Computed values

Formula, System, Functional, Remark, d_min(Ru–Ru) [Å], Longest Ru–Ru bond [Å], Bond length between surface Ru and adsorbate I [Å]
pristine ruthenium (0001) substrate, "surface Ru atom (bonded to 9 Ru, and to I of the adsorbate; level with the adsorbate-free surface's top heavy atom; one of 3 alike) beside reacted EtI (split into C2H5 (on Ru) and I (on Ru)), coverage 0.99 per nm²", r2SCAN+rVV10, other products may be lower, 2.58, 2.74, 2.71